Computed values

Calculations on O (oxygen) (P42/mnm, no. 136) (under 1.5 GPa pressure) with HSE06+D3 (remark: doubtful: two programs disagree under rVV10) yield a lattice constant a of 4.326 Å, an average nearest-neighbour interatomic distance of 1.208 Å, a minimum first-shell coordination distance d_min of O of 1.208 Å, a maximum first-shell O–neighbour separation r_max of 1.208 Å and a volume change of -17.88 %.